Calculated properties

Q: What does HSE06 hybrid DFT give for O on N's site next to Si on B's site in BN [F-43m] (charge +1, spin 1/2, about Cs symmetry, nucleus: B with 4 N at 1.55 to 1.57 Å, 2.39 Å from the atom with the most spin, mean of 2 alike) (remark: this charge is never the stable one; in a test radical the isotropic part was over 25% off the all-electron value)?
A: The principal ¹¹B hyperfine value (smallest in size) is 14.5 MHz, the principal ¹¹B hyperfine value (middle in size) is 15.3 MHz, the principal ¹¹B hyperfine value (largest in size) is 20.6 MHz and the core-polarization part of the isotropic ¹¹B hyperfine coupling is -1.47 MHz.